At the PET-MAD-S 1.6 (machine-learned potential) level, a neutral Se vacancy (next to 4 Pb and 2 Sn) in Pb2SnSeTe2 (P1) (24-atom cell, from the pure elements) shows a formation enthalpy of 2.49 eV.
According to DFT (r2SCAN), neutral Ti_Pb (site 2 of 3) in trigonal lead zirconium titanium oxide Pb₃Zr₂TiO₉ (P3m1, No. 156) (30-atom supercell, referenced to the pure elements) has a formation enthalpy of -0.46 eV.
At the PET-MAD-S 1.6 (machine-learned potential) level, neutral Te_S (site 1 of 3) in orthorhombic Hg₂Cd₄S₅Te (C222, No. 21) (24-atom supercell, referenced to the pure elements) shows a formation enthalpy of 0.54 eV.
At the hybrid DFT (HSE06) level, a neutral Mo-on-Pd antisite (5-fold site) in MoPd2Ge3 (Pmc21) (24-atom cell, from the pure elements) (remark: doubtful: it includes the strain energy of another functional's geometry) shows a formation enthalpy of 2.58 eV.
At the rev-vdW-DF2 level, a neutral As-on-Al antisite (next to 4 As) in In3Al3P2As4 (C222) (24-atom cell, from the pure elements) (remark: doubtful: it includes the strain energy of another functional's geometry) shows a formation enthalpy of 2.49 eV.
At the DFT (r2SCAN) level, a neutral C interstitial in ZrNb4CrC6 (P2/m) (24-atom cell, from the pure elements) (remark: not the ground state) shows a formation enthalpy of 3.06 eV.
According to MACE-MPA-0 (machine-learned potential), a neutral Sb vacancy in Sn2Sb2Se5 (P-3m1) (36-atom cell, from the pure elements) (remark: doubtful: it includes the strain energy of another functional's geometry) has a formation enthalpy of 0.49 eV.
At the DFT-PBEsol level, a neutral Y interstitial in Y4AsSe3 (Pm-3m) (32-atom cell, from the pure elements) shows a formation enthalpy of 5.83 eV.